HfAg₂LiNaS₄ (P4̄2m, No. 111) ((001)-plane biaxial strain: -1%) was studied in GGA-PBEsol, where its calculated smallest direct gap equals 2.415 eV. GaCd₂NaSeS₃ (Cm, No. 8) was studied in r²SCAN, where its mean electron effective mass equals 0.19 electron masses. SnZn₂SiSbAs₃ (P1, No. 1) was studied in GGA-PBEsol, where its volume equals 24.5 Å³ per atom. ZnHgTe₂ (R3m, No. 160) was studied in MS-B86bl, where its volume equals 32.1 Å³ per atom.